NbNiSi (space group P4/nmm); DFT-LDA; V/N: 13.0 A^3/atom
Ni3Sn (space group I4/mmm), -2% biaxial strain in the (110) plane; DFT (r2SCAN) (remark: without LO-TO splitting); top zone-centre optical mode: 270 cm^-1
Ca₃V₂O₈ (space group C2/m, #12); hybrid DFT (HSE06); calculated E_gap: 5.09 eV [lab value: Ca3V2O8 (R3c): optical gap = 3.5 eV (fundamental absorption boundary, optical absorption)]
ordered AgTe₀.₅S₀.₅ (space group Cmc2₁, #36); PET-OMAD-S (machine-learned potential); VRH shear modulus G: 13.47 GPa; isotropic Young's modulus in the Voigt–Reuss–Hill (VRH) scheme: 37.46 GPa; Poisson's ratio (Hill): 0.390; longitudinal wave speed cL in a polycrystal: 3.368 km s⁻¹; transverse acoustic velocity vT in polycrystalline form: 1.429 km s⁻¹; Debye temperature from elastic wave velocities: 167.6 K
Ca2PbBr6 (space group C2/m); r2SCAN+rVV10 (remark: doubtful); conduction-band effective mass: 0.85 m_0
MgTaAu₂ (space group I4/mmm, #139); hybrid DFT (HSE06); near-Fermi-level density of states (DOS, window half-width ≈ 0.2 eV): 0.399 states/eV per atom; ⟨vF⟩: 5.796 10⁵ m/s
TaSi2C3 (space group P3m1), +1% uniaxial strain along [0001]; SCAN; near-Fermi-level density of states (DOS, window half-width ≈ 0.2 eV): 0.361 states/eV per atom
IrPO₄ (space group I4₁md, #109); DFT (PBEsol); orientationally averaged effective hole mass (harmonic average): 1.838 m_0; max. Γ phonon freq. (computed cell): 925.5 cm^-1
CaMgSe₂ (space group R3m, #160); r2SCANh; calculated E_gap: 3.17 eV
NiCuAl₂ (space group Fm-3m, #225); PET-OMat-S (machine-learned potential); K0: 140 GPa
Fr2MoOCl5 (space group I4mm); DFT (PBEsol); V/N: 30.4 A^3/atom
EuRhGa (space group P4/nmm); DFT (PBEsol); frequency of the lowest Γ-point optical mode (negative values denote imaginary frequencies): 77.57 cm^-1
IrGe₂ (space group Pnnm, #58); HISS; calculated E_gap: 0.00 eV
ScLaZnIn (space group F-43m, #216); MS-PBEl; enthalpy of formation: -0.40 eV atom⁻¹
InP; WC; calculated E_gap: 0.46 eV [lab value: band gap = 1.34 eV (zincblende, 300 K)]
HfSnS₂ (space group R-3m, #166); hybrid DFT (HSE06); V/N: 23.7 A^3/atom
LaZnGa₂Al₄ (space group P4/mmm, #123); DFT (r2SCAN); room-temperature resistivity: 19.1 μΩ·cm
ordered Ga₀.₇₅Al₀.₂₅P₀.₅Sb₀.₅ (space group P3m1, #156); DFT (r2SCAN) (remark: without LO-TO splitting); top zone-centre optical mode: 419 cm^-1
Na3Ba2CaP2As (space group Amm2), on the lattice of Na3Ba2CaP2Sb; DFT (r2SCAN); average nearest-neighbor distance: 3.087 angstrom; mean bond length between the As site and its 9 nearest neighbours: 3.139 angstrom
BeZn4SSe4 (space group R3m), on the lattice of BeCd4SSe4; DFT (r2SCAN); frequency of the lowest Γ-point optical mode (negative values denote imaginary frequencies): 40.86 cm^-1; ⟨ε∞⟩: 6.320; polarization-averaged long-wavelength refractive index: 2.514
ordered In₀.₅Ga₀.₅S₀.₇₅Se₀.₂₅ (space group Cm, #8); EV93; ⟨ε∞⟩: 6.066; polarization-averaged long-wavelength refractive index: 2.463
AgCuIn₂Te₄ (space group I-42m, #121), ε_biax = +2% in the (001) plane, all other strains zero; N12 (remark: without LO-TO splitting); top zone-centre optical mode: 161 cm^-1
ordered Mg₀.₄Zn₀.₆S₀.₈Se₀.₂ (space group R3m, #160), same cell size and shape as Mg₂Cd₃S₄Se; hybrid DFT (HSE06); calculated Eg (direct): 2.278 eV
In2Ga3AlP6 (space group Pmm2), on the lattice of In2Ga3AlAs6; hybrid DFT (HSE06); calculated E_gap: 1.42 eV